First-principles data

formula; system; method; remark; result
α-quartz SiO2(10-10) with a vicinal OH density of 7.6 per nm²; band of the antisymmetric deformation of CH3 bonded to Si (6 modes per cell) at the reacting site after the step O-H* + SiMe3(NMe2) → O-SiMe3* + HNMe2, 1.3 nm² cell; HSE06-D3(BJ); "such values missed their lab check in r2SCAN+rVV10; the product may have lower forms"; intensity-weighted mean harmonic frequency 1457 1/cm
OH–Si(111) with one OH on every atop site; "band of the Si-O stretch of O bonded to Mo and Si (mixed with the Mo-O stretch of O bonded to Mo and Si; motion of the slab's own bonds; one mode per cell) at the reacting site after the step O-H* + MoO2Cl2 → O-MoO2Cl* + HCl, 1.2 nm² cell"; rev-vdW-DF2; "an idealized termination; the product may have lower forms"; ω_harm 484 1/cm
clean amorphous InGaZnO4 surface; band of the symmetric C-H stretch of CH3 bonded to Ga (one mode per cell) at the reacting site after the step AlMe2* → AlMe* + Me* (earlier: AlMe3 monomer dissociates at its bond to Me), 1.2 nm² cell; PBEsol; "such values missed their lab check in r2SCAN+rVV10; one small patch, and a learned potential made the glass; the product may have lower forms"; ω_harm 2962 1/cm
pristine Ru(0001) slab; "band of the rock of CH3 bonded to three Ru (the higher in wavenumber of 2 such; one mode per cell) at the reacting site after the step AlMe2(OiPr) → AlMe(OiPr)* + Me*, 1.0 nm² cell"; rev-vdW-DF2; "such values missed their lab check in r2SCAN+rVV10; the product may have lower forms"; ω_harm 489 1/cm